Simulation summary

## Fe on Ga's site with added H near the interface of amorphous Al2O3 on amorphous InGaZnO4, 2.3 Å into the amorphous InGaZnO4 from interface 1
r²SCAN results
remark: one site in one model; shallow levels aren't counted
thermodynamically stable charge state with E_F at the valence band maximum of amorphous InGaZnO4: 2 e
charge state of lowest formation energy at the conduction band minimum of amorphous InGaZnO4: 1 e

## O vacancy with 2 H added, near the interface between amorphous SiO2 and the amorphous InGaZnO4 beneath it (model 2), 0.5 Å into the amorphous InGaZnO4 from interface 1
HISS results
remark: one site in one model; shallow levels aren't counted; the passivant doesn't stay bonded at the defect; a nearby site is lower; a lower state of another sort isn't counted; includes a wider rearrangement of the stack
thermodynamically stable charge state with E_F at the valence band maximum of amorphous InGaZnO4: 4 e
charge state of lowest formation energy at the conduction band minimum of amorphous InGaZnO4: 0.00 e